| Formula | Space group | System | Method | Remark | Substitutional energy [eV] |
|---|---|---|---|---|---|
| titanium aluminum carbide (Ti<sub>3</sub>AlC<sub>2</sub>) | P6<sub>3</sub>/mmc, no. 194 | magnesium at the titanium position (6-fold site), substitution level 1/24 | GGA-PBEsol | - | 3.8 |
| intermetallic Mg<sub>2</sub>Pt<sub>3</sub>Al | Cmmm, no. 65 | copper at the magnesium position (site 3 of 3), substitution level 1/12 | r²SCAN | - | 1.1 |
| scandium aluminum nitride (Sc<sub>2</sub>AlN) | P6<sub>3</sub>/mmc, no. 194 | indium at the aluminum position, substitution level 1/8 | r2SCAN+SOC | - | -0.3 |
| lead titanium niobium oxide (Pb<sub>2</sub>TiNbO<sub>6</sub>) | Fm-3m, no. 225 | bismuth at the lead position, substitution level 1/8 | PET-MAD-S 1.6 (machine-learned potential) | - | 2.1 |
| Mg2Zn3S4Se | I-4m2 | P substituting for S (next to 4 Zn), 1 in 12 | r²SCAN | - | 2.7 |
| ordered Hg<sub>0.6</sub>Zn<sub>0.4</sub>Te | Cm, no. 8 | vanadium at the zinc position, substitution level 1/6 | HSE | - | 0.0 |
| TaS2 | R-3m | V substituting for Ta, 1 in 8 | r2SCAN+D3(BJ) | doubtful: it includes the strain energy of another functional's geometry | 0.0 |
| Cd8S5SeTe2 | Pmm2 | Cu substituting for Cd (site 1 of 6), 1 in 16 | r2SCAN+rVV10 | doubtful: it includes the strain energy of another functional's geometry | 1.3 |
| Zr<sub>4</sub>SiC<sub>2</sub> | Cmcm, no. 63 | boron at the carbon position, substitution level 1/8 | r²SCAN | - | 1.0 |
| lanthanum indium silicide (La<sub>2</sub>InSi<sub>2</sub>) | P4/mbm, no. 127 | gallium at the silicon position, substitution level 1/12 | N12 | doubtful: it includes the strain energy of another functional's geometry | 0.2 |
| A15 V<sub>3</sub>Pd | - | cadmium at the palladium position, substitution level 1/8 | HSE | - | 2.1 |
| GeS2 | I-42d | Be substituting for Ge, 1 in 10 | r²SCAN | - | 1.3 |
| KSnF3 | P21/m | Sr substituting for K, 1 in 6 | optB86b-vdW | doubtful: it includes the strain energy of another functional's geometry | -1.2 |
| sodium tantalum bismuth oxide (Na<sub>2</sub>TaBiO<sub>6</sub>) | R3, no. 146 | mercury at the sodium position (site 2 of 2), substitution level 1/8 | HSE | doubtful: it includes the strain energy of another functional's geometry | 3.6 |
| Ag2HgGeSTe3 | Cm | Se substituting for S, 1 in 4 | HSE | - | 0.0 |
| Zr2MoFe3 | R-3m | Y substituting for Zr, 1 in 12 | HSE | doubtful: it includes the strain energy of another functional's geometry | 0.8 |
| Ba<sub>2</sub>Ag<sub>2</sub>NiO<sub>2</sub>Se<sub>2</sub> | I4/mmm, no. 139 | antimony at the selenium position, substitution level 1/8 | optPBE-vdW | doubtful: it includes the strain energy of another functional's geometry | 1.6 |
| In<sub>4</sub>Ga<sub>3</sub>P<sub>6</sub>As | Imm2, no. 44 | tin at the phosphorus position (site 6 of 6), substitution level 1/12 | r2SCAN+SOC | doubtful: it includes the strain energy of another functional's geometry | 1.8 |
| Cu3Au-type PtNi<sub>3</sub> | - | scandium at the platinum position, substitution level 1/8 | GGA-PBEsol | - | -1.0 |
| intermetallic Ca<sub>4</sub>MgAg<sub>5</sub> | P4/mmm, no. 123 | scandium at the calcium position (8-fold site), substitution level 1/16 | vdW-DF2 | doubtful: it includes the strain energy of another functional's geometry | 0.7 |
| tantalum niobium indium sulfide (Ta<sub>2</sub>NbIn<sub>2</sub>S<sub>6</sub>) | C2, no. 5 | chlorine at the sulfur position, substitution level 1/18 | GGA-PBEsol | - | 0.1 |
| cubic ZnS | - | niobium at the zinc position, substitution level 1/16 | r²SCAN | - | 2.8 |
| In<sub>5</sub>Ga<sub>3</sub>Te<sub>4</sub>Se<sub>4</sub> | P3m1, no. 156 | iodine at the selenium position (site 2 of 4), substitution level 1/12 | PET-OMat-S (machine-learned potential) | doubtful: it includes the strain energy of another functional's geometry | 0.4 |
| niobium molybdenum aluminum carbide (NbMo<sub>3</sub>Al<sub>2</sub>C<sub>2</sub>) | P3m1, no. 156 | tin at the aluminum position (next to 6 Al, 3 Mo and 3 Nb), substitution level 1/8 | r²SCAN | - | 0.9 |